Task: estimate the r2SCAN with spin–orbit coupling result for CsRbSrI4 (space group I4mm, #107).
Answer: valence spin splitting 0.00 meV and conduction spin splitting 0.00 meV

Q: What does r2SCAN with spin–orbit coupling give for quartz (SiO2) (space group P3221, #154)?
A: The valence spin splitting is 0.00 meV and the conduction spin splitting is 0.00 meV.

Task: estimate the r2SCAN with spin–orbit coupling result for K2PbP4O12 (space group I-4, #82).
Answer: valence spin splitting 0.00 meV, conduction spin splitting 110 meV and conduction spin splitting coefficient α 0.45 eV Å

Q: What does r2SCAN with spin–orbit coupling give for Fr2TlAlH6 (space group Fm-3m, #225)?
A: The valence spin splitting is 0.00 meV, the valence spin splitting coefficient α is 0.00 eV Å, the conduction spin splitting is 0.00 meV and the conduction spin splitting coefficient α is 0.00 eV Å.

Task: estimate the r2SCAN with spin–orbit coupling result for TaTe2Br6 (space group P-1, #2).
Answer: valence spin splitting 0.00 meV, valence spin splitting coefficient α 0.00 eV Å, conduction spin splitting 0.00 meV and conduction spin splitting coefficient α 0.00 eV Å

Task: estimate the r2SCAN with spin–orbit coupling result for Dion–Jacobson layered perovskite RbCa2Ta3O10.
Answer: valence spin splitting 0.00 meV, valence spin splitting coefficient α 0.00 eV Å, conduction spin splitting 0.00 meV and conduction spin splitting coefficient α 0.00 eV Å

Q: What does r2SCAN with spin–orbit coupling give for Sc(H2PO4)3 (space group R3c, #161)?
A: The valence spin splitting is 0.00 meV and the conduction spin splitting is 0.00 meV.

Q: What does r2SCAN with spin–orbit coupling give for La2Ti2O7 (space group Cmc21, #36)?
A: The valence spin splitting is 3 meV and the conduction spin splitting is 0.00 meV.

Q: What does r2SCAN with spin–orbit coupling give for Sc3AlSe6 (space group Cmc21)?
A: The valence spin splitting is 0.00 meV, the valence spin splitting coefficient α is 0.08 eV Å and the conduction spin splitting is 0.00 meV.

Task: estimate the r2SCAN with spin–orbit coupling result for Cu2MgSe2 (space group Pnnm, #58).
Answer: valence spin splitting 0.00 meV, valence spin splitting coefficient α 0.00 eV Å, conduction spin splitting 0.00 meV and conduction spin splitting coefficient α 0.00 eV Å

Task: estimate the r2SCAN with spin–orbit coupling result for RuGa2 (space group Fddd).
Answer: valence spin splitting 0.00 meV, valence spin splitting coefficient α 0.00 eV Å, conduction spin splitting 0.00 meV and conduction spin splitting coefficient α 0.00 eV Å

Task: estimate the r2SCAN with spin–orbit coupling result for C8H15F6N2P (space group P21/m, #11).
Answer: valence spin splitting 0.00 meV, valence spin splitting coefficient α 0.00 eV Å, conduction spin splitting 0.00 meV and conduction spin splitting coefficient α 0.00 eV Å

Q: What does r2SCAN with spin–orbit coupling give for Ca2HgO2Cl2 (space group C2/m)?
A: The valence spin splitting is 0.00 meV, the valence spin splitting coefficient α is 0.00 eV Å, the conduction spin splitting is 0.00 meV and the conduction spin splitting coefficient α is 0.00 eV Å.

Task: estimate the r2SCAN with spin–orbit coupling result for C7H8N4S (space group P21).
Answer: valence spin splitting 0.00 meV and conduction spin splitting 1 meV

Q: What does r2SCAN with spin–orbit coupling give for Rb2AgYCl6 (space group P21/c, #14)?
A: The valence spin splitting is 0.00 meV, the valence spin splitting coefficient α is 0.00 eV Å, the conduction spin splitting is 0.00 meV and the conduction spin splitting coefficient α is 0.00 eV Å.

Q: What does r2SCAN with spin–orbit coupling give for CdSbP (space group C2, #5)?
A: The valence spin splitting is 4 meV, the valence spin splitting coefficient α is 0.20 eV Å, the conduction spin splitting is 0.00 meV and the conduction spin splitting coefficient α is 0.28 eV Å.